Simulation summary

CrB-type NiB, shear strain of +6.75% between the [100] and [010] directions | DFT-LDA | electronic DOS in a window of about ±0.2 eV centered on the Fermi energy 0.285 states/eV per atom | Fermi-surface average of v<sub>F</sub> 4.656 10⁵ m/s | strain energy E<sub>s</sub> 15.96 meV per atom | shear component of the stress tensor 9.893 GPa
hexagonal ordered Na<sub>0.5</sub>Li<sub>0.5</sub>Se [P-6m2] | GGA-PBEsol | electronic DOS in a window of about ±0.2 eV centered on the Fermi energy 0.404 states/eV per atom | Fermi-surface average of v<sub>F</sub> 5.587 10⁵ m/s
orthorhombic Ti<sub>3</sub>Au intermetallic [Cmcm] | r²SCAN | electronic DOS in a window of about ±0.2 eV centered on the Fermi energy 0.884 states/eV per atom
tetragonal lanthanum indium carbide (LaInC) [P4/nmm], fixed LaInO cell | DFT-LDA (remark: doubtful) | electronic DOS in a window of about ±0.2 eV centered on the Fermi energy 0.830 states/eV per atom
trigonal ordered Hf<sub>0.5</sub>Ti<sub>0.5</sub>SeTe [P3m1] | HSE06+D3(BJ) | electronic DOS in a window of about ±0.2 eV centered on the Fermi energy 0.207 states/eV per atom | Voigt–Reuss–Hill shear modulus 30.46 GPa | polycrystalline Young's modulus (Hill) 72.54 GPa | elastic stiffness coefficient c<sub>11</sub> 98.91 GPa | elastic stiffness coefficient c<sub>12</sub> 16.04 GPa | elastic stiffness coefficient c<sub>13</sub> 15.97 GPa
hexagonal Co<sub>6</sub>SiGe<sub>2</sub> [P-62m] | HSE12 | electronic DOS in a window of about ±0.2 eV centered on the Fermi energy 0.242 states/eV per atom | spin polarisation near the Fermi level -6.89 % | largest atomic spin magnetic moment 2.286 μ_B
trigonal Y<sub>3</sub>PdAg<sub>2</sub> intermetallic [P-3m1] | HSE12s | electronic DOS in a window of about ±0.2 eV centered on the Fermi energy 0.548 states/eV per atom
orthorhombic IrCu<sub>3</sub> intermetallic [Pmmm] | WC | electronic DOS in a window of about ±0.2 eV centered on the Fermi energy 0.699 states/eV per atom | Fermi-surface average of v<sub>F</sub> 4.516 10⁵ m/s